CuTi3Zn12 in P4/mmm, no. 123 by r2SCAN meta-GGA -> zz component of the Cu electric-field-gradient tensor in its principal axis system -0.26 ×10²¹ V/m², electric field gradient asymmetry η at the copper nucleus 0.00, Cu NQCC (absolute value) 1.37 MHz, highest Cu NQR frequency 0.685 MHz
Ir3Ti2Zn2 in C2/m, no. 12 by r2SCAN meta-GGA -> zz component of the Ti electric-field-gradient tensor in its principal axis system 3.92 ×10²¹ V/m², electric field gradient asymmetry η at the titanium nucleus 0.12, Ti NQCC (absolute value) 23.4 MHz, highest Ti NQR frequency 5.01 MHz, zz component of the Zn electric-field-gradient tensor in its principal axis system -5.61 ×10²¹ V/m², electric field gradient asymmetry η at the zinc nucleus 0.79
CoF6Mg2 in R3, no. 146 by r2SCAN+U -> zz component of the Co electric-field-gradient tensor in its principal axis system 9.54 ×10²¹ V/m², electric field gradient asymmetry η at the cobalt nucleus 0.00, Co NQCC (absolute value) 96.9 MHz, highest Co NQR frequency 20.8 MHz
B4Ir5Rh in C2/m, no. 12 by r2SCAN meta-GGA -> zz component of the Rh electric-field-gradient tensor in its principal axis system 6.38 ×10²¹ V/m², electric field gradient asymmetry η at the rhodium nucleus 0.02
AgBi2O6Sb in R3, no. 146 by r2SCAN meta-GGA -> zz component of the Ag electric-field-gradient tensor in its principal axis system 17.2 ×10²¹ V/m², electric field gradient asymmetry η at the silver nucleus 0.00, zz component of the Sb electric-field-gradient tensor in its principal axis system 2.90 ×10²¹ V/m², electric field gradient asymmetry η at the antimony nucleus 0.00, Sb NQCC (absolute value) 38.0 MHz, highest Sb NQR frequency 11.4 MHz
ClEuO3Ti in C2/m, no. 12 by r2SCAN meta-GGA -> zz component of the Ti electric-field-gradient tensor in its principal axis system 3.68 ×10²¹ V/m², electric field gradient asymmetry η at the titanium nucleus 0.47, Ti NQCC (absolute value) 22.0 MHz, highest Ti NQR frequency 4.60 MHz, zz component of the Cl electric-field-gradient tensor in its principal axis system 2.42 ×10²¹ V/m², electric field gradient asymmetry η at the chlorine nucleus 0.62
AgMg5Pt6 in Immm, no. 71 by r2SCAN meta-GGA -> zz component of the Ag electric-field-gradient tensor in its principal axis system -5.51 ×10²¹ V/m², electric field gradient asymmetry η at the silver nucleus 0.09
Ni2Be4Si in P63mc by r2SCAN meta-GGA -> zz component of the Si electric-field-gradient tensor in its principal axis system 1.33 ×10²¹ V/m², electric field gradient asymmetry η at the silicon nucleus 0.00